{"compound": "non-crystalline HfO2 carrying 6.7 OH per nm² of surface", "system": "Cl atom (in CH3Cl2Si; bonded to Si; one of 2 alike) of reacted SiMeCl3 (split into CH3Cl2Si (on O) and Cl (on Hf)), coverage 0.84 per nm²", "method": "r2SCAN ΔSCF on r2SCAN+rVV10 geometries", "remark": "its lab check passed, but had no case like this; one small patch, and a learned potential made the glass; other products may be lower", "core-level Cl 2p3/2 binding energy (from the vacuum level of the adsorbate-free surface, calibrated to one measured line) [eV]": 204.86}
{"compound": "luzonite Ga3AlAs4", "system": "Mo interstitial, an ordered alloy", "method": "HSE", "remark": "a lower state may be missing; this method missed its lab check on levels", "zero phonon line (hole capture at charge 0) [eV]": 0.88, "relaxation energy (hole capture at charge 0) [eV]": 0.15, "mean phonon energy (hole capture at charge 0) [meV]": 28, "lower bound on the Huang Rhys factor (hole capture at charge 0)": 5.3, "classical barrier to nonradiative capture (hole capture at charge 0) [eV]": 0.91, "emission peak if radiative (hole capture at charge 0) [eV]": 0.74}
{"compound": "uncoated RuAl(110) substrate", "system": "ordered monolayer of the phosphonic acid C10H6F17O3P (R-PO(OH)2 → RPO3H* + ½ H2, R = 1H,1H,2H,2H-perfluorodecyl)", "method": "optB88-vdW on rev-vdW-DF2 geometries", "remark": "not checked against measurements; r2SCAN+rVV10's magnetism here may be an artefact; a small difference, which magnifies errors", "reaction energy per added molecule (on going from 2.28 to 2.66 per nm², negative if favourable) [eV]": -3.6, "reaction energy per added molecule (on going from 2.66 to 3.19 per nm², negative if favourable) [eV]": -3.8}
{"compound": "AlN", "system": "P dopant on an Al site, net spin 1 μB at charge +1 and 0 μB at charge 0, in a metastable form at charge 0", "method": "HSE06 + one-dimensional multiphonon theory", "remark": "one charge is never the lowest (negative U); the carrier changes its orbital on the way; one vibration describes it poorly; from an extrapolated curve; such values missed their lab check badly, and real capture can be far faster", "direct multiphonon capture cross-section at 300 K (electron capture at charge +1) [cm²]": 9.3e-14, "direct multiphonon capture cross-section at 150 K (electron capture at charge +1) [cm²]": 2e-13, "direct multiphonon capture cross-section at 450 K (electron capture at charge +1) [cm²]": 5.7e-14, "direct multiphonon capture coefficient at 300 K (electron capture at charge +1) [cm³/s]": 2e-06, "activation energy of the capture cross-section near 300 K (electron capture at charge +1) [eV]": -0.03}
{"compound": "gaseous Si(CH3)3(OC(CF3)(CHC(CF3)(O)))", "method": "ωB97X-D3(BJ)", "dipole moment [D]": 2.38}
{"compound": "amorphous oxide of In and Ga in the atomic ratio 1:1", "system": "Ga atom (bonded to 4 O; 3.88 Å from the defect) at an O vacancy with one H 3.7 Å away (charge -1; as H on metal; the missing O was bonded to 1 In and 2 Ga; the metals nearest to the vacant site are In at 1.5 Å, In at 2.0 Å, In at 2.4 Å, In at 3.3 Å and Ga at 3.3 Å)", "method": "HSE06 on r2SCAN geometries", "remark": "such values missed their lab check; a learned potential made the glass; it may ionize in a larger cell; metals trap two of the electrons, and in HSE06 such forms are almost never as stable as charge +1", "quadrupole coupling C_Q of ⁷¹Ga [MHz]": 26.6}
{"compound": "bare silicon (001) surface with a 2×1 reconstruction", "system": "band of the twist of SiH2 bonded to C and Ge (mixed with the rock of CH3 bonded to Si; one mode per cell) at the reacting site after the step SiH3CH3(g) → SiH2CH3* + H* (at the two atoms of one dimer (bare Si and bare Ge)), 2.4 nm² cell", "method": "GGA-PBEsol", "remark": "not checked against measurements; the product may have lower forms", "infrared intensity (per cell, field normal to the surface) [km/mol]": 0.1}
{"compound": "atomic H adsorbed on Al/Co-terminated CoAl(110) precovered with 6.6 AlCl per nm²", "system": "0.91 nm² cell", "method": "rev-vdW-DF2", "remark": "this method missed its lab check on clean surfaces", "formation energy (against H2(g)) [eV]": -0.61, "change in adsorption energy from the clean surface (positive if weaker) [eV]": 0.12}
{"compound": "elementary step SiH3N(CH3)2* → N(CH3)2* + SiH3* on the Si-terminated C54-TiSi2(111) slab bearing 1.7 C6H6 species per nm²", "system": "1.82 nm² cell", "method": "r2SCAN+rVV10//rev-vdW-DF2", "remark": "the same calculation in rev-vdW-DF2 missed its lab check on clean surfaces' barriers; the barrier may be too high, as the path starts above the reactants' lowest state; any barrier to entering the layer is left out", "energy of the transition state relative to the gas-phase reactant [eV]": -0.67}
{"compound": "alpha-Al2O3", "space_group": "R-3c", "system": "Mg on Al's site next to Mg on Al's site, in its lowest form at each charge", "method": "DD-r2SCAN", "remark": "not checked against measurements", "transition level above valence band (0/-1) [eV]": 1.87, "pressure coefficient of the transition level's height above the valence band (0/-1) [meV/GPa]": -3, "pressure coefficient of the transition level's depth below the conduction band (0/-1) [meV/GPa]": 53}
{"compound": "gas-phase reaction [AlH2Me]2 → 2 AlH2Me", "method": "a collision-limit estimate on PBE0-D3(BJ)", "remark": "not checked against measurements", "log10 of an upper bound on the high-pressure rate constant in s⁻¹ (200 °C)": 1.8, "log10 of an upper bound on the high-pressure rate constant in s⁻¹ (300 °C)": 4.8, "log10 of an upper bound on the high-pressure rate constant in s⁻¹ (400 °C)": 6.8}
{"compound": "clean (100) facet of the cubic polymorph of TaN (distorted structure)", "system": "Cl atom (bonded to W, and to Ta of the surface; Cl-W 2.51 Å, Cl-surface Ta 2.46 Å; one of 2 alike) of intact adsorbed WCl5, coverage 0.65 per nm²", "method": "r2SCAN ΔSCF on r2SCAN+rVV10 geometries", "remark": "not checked against measurements; the thin slab distorts; the surface is metastable, as it has a lower form; the slab is probably too thin, so it may be 0.4 eV off", "core-level Cl 2p3/2 binding-energy shift (relative to Cl bonded to H in gaseous HCl, after adding the adsorbate-free surface's work function) [eV]": -4.90, "initial-state part of the Cl 2p3/2 shift (relative to Cl bonded to H in gaseous HCl, after adding the adsorbate-free surface's work function) [eV]": -1.07, "final-state (screening) part of the Cl 2p3/2 shift (relative to Cl bonded to H in gaseous HCl, after adding the adsorbate-free surface's work function) [eV]": -3.83}
{"compound": "hydrogen-covered silicon (111) surface", "system": "neutral Te atom on Si's site, 1.15 nm² cell", "method": "r2SCAN+rVV10", "mean length of the Te atom's bonds to the host (in the top atomic layer) [Å]": 2.64, "mean length of the Te atom's bonds to the host (in the fourth atomic layer) [Å]": 2.67, "mean length of the Te atom's bonds to the host (in the eighth atomic layer) [Å]": 2.65, "mean length of the Te atom's bonds to the host (in the top atomic layer, without that site's H) [Å]": 2.60}
{"compound": "cadmium-doped AlP (F-43m) with a dopant concentration of 7.6×10²⁰ atoms/cm³ (3.12% of the aluminum replaced)", "system": "periodic array of neutral dopants, at the undoped r2SCAN lattice, no spin-orbit coupling", "method": "LAK on r2SCAN geometries", "remark": "not checked against measurements; its carriers are neither clearly free nor bound; the valence band edge is ill-defined", "computed mean energy of the impurity band in the gap (above the valence band edge) [eV]": 0.07, "computed bottom of the impurity band in the gap (above the valence band edge) [eV]": -0.03, "computed top of the impurity band in the gap (above the valence band edge) [eV]": 0.18, "filling of the impurity band in the gap [%]": 67, "share on Cd of the impurity band in the gap [%]": 9, "share on Cd's neighbors of the impurity band in the gap [%]": 34}
{"compound": "antiparallel (AP) GaSe-type InS bilayer, stacked AbbA BaaB from bottom to top", "system": "sites lettered from the bottom, anions in capitals", "method": "LDA", "remark": "not checked against measurements", "interlayer spacing between the facing atomic planes [Å]": 2.858, "interlayer shear mode of rigid layers [cm-1]": 15.1, "interlayer breathing mode of rigid layers [cm-1]": 29.2}
{"compound": "restructured form of amorphous InGaZnO4 with OH, subsequently with OH swapped for Cl at 6.9/nm²", "system": "recoil ejection of ZnCl from the surface, kick along the outward normal to the group ZnCl as a whole with ligands that it shared with its neighbours, which has 3 Zn-O, 1 Zn-Cl and 2 Cl-Zn bonds to the surface and whose Zn lies 1.70 Å below the highest atom, 1.16 nm² cell at 0 K, one trajectory after a recoil of 13.2 eV", "method": "r2SCAN molecular dynamics", "remark": "a learned potential made the glass", "magnetic moment within the ZnCl's atomic spheres (at 87.88 fs) [μB]": 0.00, "magnetic moment within the ZnCl's atomic spheres (at 104.1 fs) [μB]": 0.00, "magnetic moment within the ZnCl's atomic spheres (at 122.69 fs) [μB]": 0.00, "magnetic moment within the ZnCl's atomic spheres (at 147.45 fs) [μB]": 0.00, "magnetic moment within the ZnCl's atomic spheres (at 174.27 fs) [μB]": 0.21, "magnetic moment within the ZnCl's atomic spheres (at 208.25 fs) [μB]": 0.42}
{"compound": "Se on S's site beside a vacancy of S in the same plane in free-standing monolayer 2H-WS2", "method": "r2SCAN+rVV10+SOC", "remark": "such values missed their lab check", "transition level above valence band (0/-1) [eV]": 1.56, "transition level below conduction band (0/-1) [eV]": 0.15, "transition level relative to the vacuum level (0/-1) [eV]": -4.16}
{"compound": "cubic Y2O3", "system": "complex formed by a Si dopant on an Y site and an Al dopant on an Y site, charge 0, spin 1/2, on the Y site with 6 O at a mean 2.28 Å and the Y site with 6 O at a mean 2.28 Å, about C1 symmetry, nucleus: Al with 5 O at 1.84 to 2.08 Å, part of the defect, 5.55 Å from the atom with the most spin", "method": "HSE", "remark": "this charge is never the stable one", "net spin on the atom (in its Voronoi cell) [electrons]": 0.000}
{"compound": "bare GaN (10-10) substrate", "system": "Al atom (bonded to 2 C, and to N of the surface) of intact adsorbed AlMe3, coverage 1.01 per nm²", "method": "r2SCAN ΔSCF on r2SCAN+rVV10 geometries", "remark": "its lab check passed, but had no case like this; partly dissociated, with a bond stretched by over 18%; its calibration, in a metal, may not carry over; at best metastable, as a reacted form is lower", "core-level Al 2p3/2 binding energy (from the vacuum level of the adsorbate-free surface, calibrated to one measured line) [eV]": 78.54}
{"compound": "SiO2(101) (α-cristobalite, single SiOH: 4.9 nm⁻²)", "system": "O atom (bonded to W; one of 2 alike) of intact adsorbed WO2Cl2, coverage 0.61 per nm²", "method": "r2SCAN ΔSCF on r2SCAN+rVV10 geometries", "remark": "its lab check passed, but had no case like this", "core-level O 1s binding energy (from the vacuum level of the adsorbate-free surface, calibrated to one measured line) [eV]": 537.29, "core-level O 1s binding-energy shift (relative to the substrate's own line) [eV]": -0.68, "initial-state part of the O 1s shift (relative to the substrate's own line) [eV]": 0.60, "final-state (screening) part of the O 1s shift (relative to the substrate's own line) [eV]": -1.28}
{"compound": "In at a Σ17(530)[001] STGB of bcc Mo", "system": "substituting on the most compressed Mo site, one solute atom per 0.87 nm²", "method": "r²SCAN", "remark": "this method missed its lab check", "segregation energy from a substitutional site in bulk Mo (negative if bound) [eV]": 0.02}
{"compound": "bare Co(0001) surface", "system": "surface Co atom (bonded to 9 Co, and to C and Ga of the adsorbate; 0.2 Å above the adsorbate-free surface's top heavy atom) beside intact adsorbed GaMe3, coverage 1.19 per nm²", "method": "r2SCAN ΔSCF on r2SCAN+rVV10 geometries", "remark": "its lab check passed, but had no case like this; its calibration, in a metal, may not carry over; at best metastable, as a reacted form is lower; about the mean of a spin-split line", "core-level Co 2p3/2 binding energy (from the Fermi level, calibrated to one measured line) [eV]": 778.29}
{"compound": "reactant complex of the gas-phase ligand exchange Sb(N(CH3)2)3 + AlH3 → SbH(N(CH3)2)2 + AlH2(N(CH3)2)", "system": "singlet", "method": "PW6B95-D3(BJ)//ωB97X-D3(BJ)", "remark": "not checked against measurements", "enthalpy at 298 K relative to the separated reactants [kJ/mol]": -142.6}
{"compound": "HfZrO4", "space_group": "Pc", "system": "complex formed by an Y dopant on a Zr site and a F dopant on an O site, polar orthorhombic phase, Hf and Zr in alternate (001) planes, charge -2, on the O site with 2 Zr at 2.04 to 2.16 Å and 1 Hf at 2.13 Å", "method": "r²SCAN", "remark": "such values missed their lab check, which had only other elements", "initial-state Zr 3d binding-energy shift from the perfect crystal (one atom 2.9 Å from the defect's centre) [eV]": -1.07, "initial-state Hf 4f binding-energy shift from the perfect crystal (one atom 3.0 Å from the defect's centre) [eV]": -0.09, "initial-state Hf 4f binding-energy shift from the perfect crystal (one atom 3.2 Å from the defect's centre) [eV]": -0.17, "initial-state Hf 4f binding-energy shift from the perfect crystal (one atom 3.6 Å from the defect's centre) [eV]": -0.79, "initial-state Zr 3d binding-energy shift from the perfect crystal (one atom 4.2 Å from the defect's centre) [eV]": -0.81}